According to PET-OMat-S (machine-learned potential), the (11-20) surface of LaYO3 (P3m1) (3.8 Å film) has a surface energy of 0.9 J/m².

At the MACE-MPA-0 (machine-learned potential) level, the beta-AgMgSb (100) surface (6.7 Å film) shows a surface energy of 0.5 J/m².

At the PET-OMat-S (machine-learned potential) level, the cubic ZrN (110) surface (11.3 Å film) shows a surface energy of 2.3 J/m².

According to GGA-PBEsol, the MnCoB₂ (100) surface (Pmn2₁) (7.5 Å film) has a surface energy of 3.4 J/m².

At the GGA-PBEsol level, the GeTe (001) surface (Pnma) (4.3 Å film) (remark: doubtful: it includes the strain energy of another functional's geometry) shows a surface energy of 0.3 J/m².

According to GGA-PBE, the SrAu₂ (112̄0) surface (P6/mmm) (12.0 Å film) has a surface energy of 0.7 J/m².

According to PET-OMat-S (machine-learned potential), the Ni₃Si (111) surface (Pm3̄m) (6.0 Å film) has a surface energy of 1.9 J/m².

According to GGA-PBE, the (010) surface of TaW (Cmmm) (9.2 Å film) has a surface energy of 2.7 J/m².

At the r²SCAN level, the ordered Mg₀.₅Zn₀.₅O (112̄0) surface (P3m1) (6.5 Å film) shows a surface energy of 1.3 J/m².

At the r²SCAN+D3(BJ) level, the (110) surface of chalcopyrite CuGaSe2 (I-42d) (7.9 Å film) (remark: doubtful: it includes the strain energy of another functional's geometry) shows a surface energy of 0.6 J/m².

Experimentally, Ni (Fm-3m) has a mean surface energy of 1.86 J/m² (in ultra high vacuum or helium). At the GGA-PBEsol level, the Ni (110) surface (Fm3̄m) (14.7 Å film) shows a surface energy of 2.7 J/m².

At the WC level, the Pt₂AuAg (010) surface (C2/m) (5.6 Å film) (remark: doubtful: it includes the strain energy of another functional's geometry) shows a surface energy of 2.1 J/m².

According to SevenNet-0 (machine-learned potential), the TiCoCuAl (110) surface (P4mm) (4.0 Å film) has a surface energy of 1.6 J/m².

At the PBE+D4 level, the (010) surface of In3Al2NAs4 (R3m) (8.1 Å film) (remark: doubtful: it includes the strain energy of another functional's geometry) shows a surface energy of 0.6 J/m².

At the MACE-MPA-0 (machine-learned potential) level, the CaB₆ (110) surface (Pm3̄m) (14.6 Å film) shows a surface energy of 2.5 J/m².

According to SevenNet-l3i5 (machine-learned potential), a (101̄0)-oriented surface of moncheite (PtTe₂) (3.5 Å film) has a surface energy of 0.2 J/m².

According to PET-OMat-S+D3(BJ) (machine-learned potential), the In₃P₂Sb (112̄0) surface (P3m1) (4.4 Å film) has a surface energy of 0.5 J/m².

When ZrO2 (monoclinic, P21/c) is measured, the mean surface energy is 2.9 J/m² (surface enthalpy, hydrated surface, averaged over facets, calorimetry on nanoparticles). At the GGA-PBE level, the ZrO₂ (100) surface (Pca2₁) (13.1 Å film) (remark: doubtful: it includes the strain energy of another functional's geometry) shows a surface energy of 1.1 J/m².

According to GGA-PBE, the (11-20) surface of L11 PtPd (R-3m) (9.8 Å film) has a surface energy of 1.8 J/m².

At the GGA-PBE level, the Cd₂ZnS₃ (100) surface (I4̄m2) (6.1 Å film) shows a surface energy of 0.4 J/m².

According to GGA-PBEsol, the Ga₂PBi (112̄0) surface (R3m) (8.4 Å film) (remark: doubtful: it includes the strain energy of another functional's geometry) has a surface energy of 0.4 J/m².

According to revPBE, the Tl₃AsSe₃ (112̄0) surface (R3m) (4.9 Å film) (remark: doubtful: it includes the strain energy of another functional's geometry) has a surface energy of 0.0 J/m².

At the r²SCAN level, the (110) surface of rutile MgF2 (P42/mnm) (13.1 Å film) (remark: doubtful: it includes the strain energy of another functional's geometry) shows a surface energy of 0.8 J/m².

According to MACE-MPA-0 (machine-learned potential), the Ti₃NbN₄ (110) surface (P4/mmm) (4.3 Å film) has a surface energy of 1.4 J/m².

At the rSCAN level, the KInTe₂ (101) surface (I4/mcm) (8.5 Å film) (remark: doubtful: it includes the strain energy of another functional's geometry) shows a surface energy of 0.3 J/m².

According to PET-OMat-S (machine-learned potential), the ordered W₀.₅Mo₀.₅Si₂ (110) surface (Cmme) (7.8 Å film) has a surface energy of 2.4 J/m².

According to PET-OMat-S (machine-learned potential), the (11-20) surface of HfZr (P-6m2) (6.3 Å film) has a surface energy of 1.8 J/m².

According to PET-MAD-S 1.6 (machine-learned potential), the (110) surface of TiGeSi (F222) (4.2 Å film) has a surface energy of 1.8 J/m².

At the GGA-PBE level, the (11-20) surface of Mo2N (R-3m) (7.3 Å film) shows a surface energy of 2.7 J/m².

At the PET-OMat-S (machine-learned potential) level, the Sc₂Ni₂Sn (100) surface (P4/mbm) (3.5 Å film) shows a surface energy of 1.4 J/m².

According to LDA, the B₃AlP₂As₂ (010) surface (Cm) (5.1 Å film) (remark: doubtful: it includes the strain energy of another functional's geometry) has a surface energy of 1.3 J/m².

According to GGA-PBEsol, the monoclinic NaNiO₂ (100) surface (7.5 Å film) has a surface energy of 0.9 J/m².